Simulation summary

* KLi2CuS2 (P-6m2, hexagonal): PBEsol (remark: doubtful) density of states within about 0.2 eV of the Fermi level 0.025 states/eV per atom
* ZrCd3 (Pm-3m): PBE density of states within about 0.2 eV of the Fermi level 0.824 states/eV per atom, mean Fermi velocity 3.896 10⁵ m/s, shear modulus (Hill average) 31.66 GPa, Young's modulus (Hill average) 83.54 GPa, elastic constant C11 97.64 GPa, elastic constant C12 66.80 GPa
* NbSnSe2Te2, sheet: PBEsol density of states within about 0.2 eV of the Fermi level 0.439 states/eV per atom
* TaO2 (tantalum dioxide), atomically thin sheet: PBE density of states within about 0.2 eV of the Fermi level 0.905 states/eV per atom
* LaPt3B (P6/mmm, hexagonal), +1.6% biaxial strain in the (0001) plane, other dimensions held: r2SCAN+rVV10 density of states within about 0.2 eV of the Fermi level 0.408 states/eV per atom
* TaNbNi2Al4 (Cm), at 10 GPa: PBEsol density of states within about 0.2 eV of the Fermi level 0.745 states/eV per atom
* AlB2-type scandium diboride, -1% uniaxial strain along [1-100]: PBE density of states within about 0.2 eV of the Fermi level 0.304 states/eV per atom, mean Fermi velocity 6.047 10⁵ m/s, energy relative to the unstrained cell 1.616 meV/atom, uniaxial stress, positive in tension -5.082 GPa
* Ni2Al5 (I4/mmm, tetragonal), -1.2% uniaxial strain along [110]: LDA density of states within about 0.2 eV of the Fermi level 0.313 states/eV per atom, uniaxial stress, positive in tension -1.852 GPa